Computed values

r2SCAN+rVV10 predicts that w-GaN:Fe with Fe at 16.7% of cation sites (σ = 0, monodomain, single SQS configuration, Ga40Fe8N48) (remark: this method missed its lab check; an electronic state is unsure) has a piezoelectric constant d33 of 3.0 pm/V, a piezoelectric constant d31 of -1.5 pm/V, a piezoelectric constant d15 of -3.0 pm/V and a piezoelectric constant d33,f of a clamped film (along c) of 2.09 pm/V. PBEsol gives beryllium- and germanium-codoped wurtzite GaN, with 25% and 25% of cation sites occupied, respectively (σ = 0, monodomain, single SQS configuration, Ga24Be12Ge12N48) (remark: the same calculation in r2SCAN+rVV10 missed its lab check) a piezoelectric constant d33 of 1.8 pm/V, a piezoelectric constant d31 of -1.0 pm/V, a piezoelectric constant d15 of -1.9 pm/V and a piezoelectric constant d33,f of a clamped film (along c) of 1.40 pm/V. LDA predicts that polar o-Hf0.5Zr0.5O2 co-doped with cation-site La (3.12%) and anion-site H (1.56%) (zero stress, single Zr16Hf15LaO63H SQS, single domain, axis 1 ∥ long axis, axis 3 ∥ P (fluorite reference)) (remark: not checked against measurements) has a piezoelectric constant d33 of -3.2 pm/V, a piezoelectric constant d31 of -1.1 pm/V, a piezoelectric constant d32 of -2.3 pm/V, a piezoelectric constant d15 of -1.8 pm/V, a piezoelectric constant d24 of 7.8 pm/V and a piezoelectric constant d33,f of a clamped film (along c) of -4.39 pm/V. r²SCAN predicts that aluminum- and gadolinium-doped Pca2_1 Hf0.5Zr0.5O2 with the two dopants on 3.12% and 3.12% of the cation sites respectively and 1.56% of the O sites vacant for charge compensation (zero stress, single Hf15Zr15AlGdO63 SQS, single domain, axis 1 ∥ long axis, axis 3 ∥ P (fluorite reference)) (remark: not checked against measurements) has a piezoelectric constant d33 of -1.9 pm/V, a piezoelectric constant d31 of -4.5 pm/V, a piezoelectric constant d32 of -2.0 pm/V, a piezoelectric constant d15 of -3.5 pm/V, a piezoelectric constant d24 of 9.6 pm/V and a piezoelectric constant d33,f of a clamped film (along c) of -3.67 pm/V. PBEsol gives Mg-doped polar orthorhombic (Pca2_1) HfO2 with Mg on 3.12% of cation sites, compensating vacancies on 1.56% and uncompensated vacancies on 3.12% of the O sites (zero stress, single Hf31MgO61 SQS, single domain, axis 1 ∥ long axis, axis 3 ∥ P (fluorite reference)) (remark: not checked against measurements) a piezoelectric constant d33 of -2.7 pm/V, a piezoelectric constant d31 of -2.1 pm/V, a piezoelectric constant d32 of -1.8 pm/V, a piezoelectric constant d15 of -2.6 pm/V, a piezoelectric constant d24 of 7.6 pm/V and a piezoelectric constant d33,f of a clamped film (along c) of -3.95 pm/V. HSE06 predicts that polar o-HfO2 co-doped with cation-site Al (3.12%) and anion-site H (1.56%) (zero stress, single Hf31AlO63H SQS, single domain, axis 1 ∥ long axis, axis 3 ∥ P (fluorite reference)) (remark: not checked against measurements) has a piezoelectric constant d33 of -2.0 pm/V, a piezoelectric constant d31 of -4.5 pm/V, a piezoelectric constant d32 of -1.5 pm/V, a piezoelectric constant d15 of -4.6 pm/V, a piezoelectric constant d24 of 5.3 pm/V and a piezoelectric constant d33,f of a clamped film (along c) of -3.62 pm/V. PBEsol gives wurtzite AlN with Be on 4.17% of the cation sites and Ti on 4.17% of the cation sites (stress-free, one quasi-random Al44Be2Ti2N48 cell, single domain) (remark: the same calculation in r2SCAN+rVV10 missed its lab check) a piezoelectric constant d33 of 6.7 pm/V, a piezoelectric constant d31 of -2.7 pm/V, a piezoelectric constant d15 of -2.7 pm/V and a piezoelectric constant d33,f of a clamped film (along c) of 4.96 pm/V. HSE06 gives wurtzite AlN with Mg on 25% of the cation sites and Hf on 25% of the cation sites, with the dopants filling adjacent basal planes in turn (stress-free, Al24Mg12Hf12N48 cell, single domain) (remark: the same calculation in r2SCAN+rVV10 missed its lab check) a piezoelectric constant d33 of 10.9 pm/V, a piezoelectric constant d31 of -4.6 pm/V, a piezoelectric constant d15 of -5.8 pm/V and a piezoelectric constant d33,f of a clamped film (along c) of 6.34 pm/V.